Computed values

According to r2SCAN, an O atom (bonded to 4 In at 2.13 to 2.31 Å) in non-crystalline In-Ga oxide of metal composition In:Ga = 3:1 (defect-free, quenched sample 5) (remark: such values missed their lab check; a learned potential made the glass) has a C_Q (e²qQ/h) of ¹⁷O of 2.04 MHz and an EFG tensor asymmetry of 0.81.